When n-type carriers in ZnH2Se2O8 (P21/c, #14) is calculated with HSE06 + SOC, the Seebeck coefficient at 900 K (doping 1e+18 per cm³) is -554 μV/K, the Seebeck coefficient at 900 K (doping 1e+19 per cm³) is -357 μV/K and the Seebeck coefficient at 900 K (doping 1e+20 per cm³) is -172 μV/K. When n-type carriers in C7H5KOS (C2/c, #15) is calculated with HSE06 + SOC, the Seebeck coefficient at 900 K (doping 1e+18 per cm³) is -710 μV/K, the Seebeck coefficient at 900 K (doping 1e+19 per cm³) is -512 μV/K, the Seebeck coefficient at 900 K (doping 1e+20 per cm³) is -315 μV/K and the Seebeck coefficient at 900 K (doping 1e+21 per cm³) is -133 μV/K.